First-principles data

Zr2NbSe6 in C2/m
functional: HSE03
theoretical E_gap: 0.00 eV

Li2TlAsI6 in R-3
functional: MS2
theoretical E_gap: 2.17 eV

CuCl4 in C2/m
functional: HSE06+D3(BJ)
theoretical E_gap: 2.49 eV

Ti4AuInC2(11-20) in P-6m2, 7.7 Å film
functional: HSE06
theoretical E_gap: 0.00 eV

BaSrBi2Cu2S6 in Amm2
functional: HSE06
remark: doubtful: the k-points may have missed a band edge, or a crossing of bands
theoretical E_gap: 2.53 eV

WCoRh7 in Fmm2
functional: HSE06
theoretical E_gap: 0.00 eV

BaNi3 in R-3m
functional: HISS
theoretical E_gap: 0.00 eV

La2Au2Ga in P4/mbm, (100) surface, 11.8 Å film
functional: TASK
theoretical E_gap: 0.00 eV